DFT results

vacancy on the Si site near the interface of SiO$_2$ and relaxed Si$_{0.5}$Ge$_{0.5}$ (001), Si$_{0.5}$Ge$_{0.5}$ side of interface 2, d = 4.9 Å, NN = 2 Ge + 2 Si by HSE06 (remark: one site in one model; a metastable level; a nearby site is lower; a lower state of another sort isn't counted; this method missed its lab check) => energy of the 0/-1 transition level relative to the valence-band edge of Si$_{0.5}$Ge$_{0.5}$ 0.56 eV, CTL (0/-1) depth below the Si$_{0.5}$Ge$_{0.5}$ CBM 0.37 eV, ε(0/-1) − E$_{VBM}$, a-SiO$_2$ 4.81 eV, thermodynamic transition level (0/-1), energy below the conduction band minimum of amorphous SiO$_2$ 2.66 eV